Simulation summary

Task: estimate the r²SCAN result for Ti4MoGa (space group P4/mcc).
Answer: second-order elastic constant C33 208.1 GPa, second-order elastic constant C44 48.55 GPa, Poisson's ratio (Hill) 0.374, polycrystalline longitudinal elastic wave velocity v_l 5.508 km s⁻¹, polycrystalline transverse sound velocity 2.468 km s⁻¹ and Debye temperature Θ_D from the average sound velocity 322.9 K

Task: estimate the r²SCAN result for AgAs₂In₃S₂ (space group No. 115).
Answer: second-order elastic constant C33 71.51 GPa, second-order elastic constant C44 24.75 GPa, Poisson's ratio (Hill) 0.341, polycrystalline longitudinal elastic wave velocity v_l 4.052 km s⁻¹, polycrystalline transverse sound velocity 1.993 km s⁻¹ and Debye temperature Θ_D from the average sound velocity 223.4 K

Q: What does HSE give for Ba₂O₄Zr (space group No. 139) (fixed Ba₂AlO₄ cell)?
A: The second-order elastic constant C33 is 336.9 GPa, the second-order elastic constant C44 is 31.27 GPa and the Poisson's ratio (Hill) is 0.356.

Task: estimate the GGA-PBEsol result for Ni2AgAl3 (space group P3m1).
Answer: second-order elastic constant C33 267.4 GPa, second-order elastic constant C44 47.53 GPa, Poisson's ratio (Hill) 0.335, polycrystalline longitudinal elastic wave velocity v_l 5.574 km s⁻¹, polycrystalline transverse sound velocity 2.775 km s⁻¹ and Debye temperature Θ_D from the average sound velocity 387.3 K

Task: estimate the r²SCAN result for PdAu6Al (space group I4/mmm).
Answer: second-order elastic constant C33 175.0 GPa, second-order elastic constant C44 34.02 GPa, Poisson's ratio (Hill) 0.410, polycrystalline longitudinal elastic wave velocity v_l 3.460 km s⁻¹, polycrystalline transverse sound velocity 1.353 km s⁻¹ and Debye temperature Θ_D from the average sound velocity 178.5 K

Task: estimate the GGA-PBEsol result for LaNi₂Ru₃ (space group No. 191).
Answer: second-order elastic constant C33 314.3 GPa, second-order elastic constant C44 73.80 GPa, Poisson's ratio (Hill) 0.367, polycrystalline longitudinal elastic wave velocity v_l 5.247 km s⁻¹, polycrystalline transverse sound velocity 2.407 km s⁻¹ and Debye temperature Θ_D from the average sound velocity 323.0 K

Task: estimate the r²SCAN result for CoSSeTi₃Zr₃ (space group No. 174).
Answer: second-order elastic constant C33 237.6 GPa, second-order elastic constant C44 100.7 GPa, Poisson's ratio (Hill) 0.263, polycrystalline longitudinal elastic wave velocity v_l 6.243 km s⁻¹, polycrystalline transverse sound velocity 3.538 km s⁻¹ and Debye temperature Θ_D from the average sound velocity 458.0 K

Q: What does HSEsol give for Ge₂Pt₂Zn (space group No. 164) (external pressure of 8 GPa)?
A: The second-order elastic constant C33 is 336.9 GPa, the second-order elastic constant C44 is 48.81 GPa, the Poisson's ratio (Hill) is 0.400, the polycrystalline longitudinal elastic wave velocity v_l is 4.428 km s⁻¹, the polycrystalline transverse sound velocity is 1.809 km s⁻¹ and the Debye temperature Θ_D from the average sound velocity is 244.0 K.